Calculated properties

Within DD-RSH-CAM, O vacancy in LaBiCu2O2Se2 (P4mm) (remark: further charges may be stable) is found to have an ε(+2/0) − E_v of 0.79 eV and an E_c − ε(+2/0) of 0.52 eV.

The (100) surface of Ti2V2GeSi (P4mm) (ending in TiVGe over TiVSi and, on the other side, ending in TiVSi over TiVGe) was studied in r2SCAN, where its average surface energy equals 2.66 J m-2 and its azimuthally averaged mean surface stress (tensile > 0) equals 2.6 N/m.

The (10-12) surface of CaCuAs (P63/mmc) (ending in CuAs over 2 Ca, from the bulk band edges) was studied in HSE06, where its electron affinity (EA) equals 2.75 eV.

A hydrogen interstitial (H_i) in orthorhombic Cl19 Li1 Nb6 (Pmma) was studied in r²SCAN+rVV10 with HSE06 band edges, where its ε(+1/0) − E_v equals 0.85 eV, its E_c − ε(+1/0) equals 0.83 eV, its ε(0/−1) − E_v equals 1.53 eV and its E_c − ε(0/−1) equals 0.15 eV.

Arsenic substituting for germanium (AsGe) in monoclinic Ge2 S4 Si1 (P2_1/c) (atomic position 4e: 0.03, 0.17, 0.28) was studied in r²SCAN+rVV10 with HSE06 band edges (remark: further charges may be stable), where its ε(+1/−1) − E_v equals 1.61 eV and its E_c − ε(+1/−1) equals 1.44 eV.

Yttrium substituting for strontium (YSr) in tetragonal Cr1 O4 Sr1 (I4_1/a) was studied in r²SCAN with HSE06 band edges (remark: further charges may be stable), where its ε(+1/0) − E_v equals 2.84 eV and its E_c − ε(+1/0) equals 1.01 eV.

Within r²SCAN+rVV10, the (101) surface of stannite Cu2HgSiTe4 (I-42m) (ending in half a plane of Hg over Te, from the bulk band edges) is found to have an E_vac − E_VBM of 4.56 eV.

cubic Pt2 Sr1 (1 1 0) (Fd-3m) (half a plane of Pt termination above SrPt) was studied in r2SCAN, where its shift of the outer Pt atoms toward the vacuum, relative to the slab midplane equals -0.23 Å.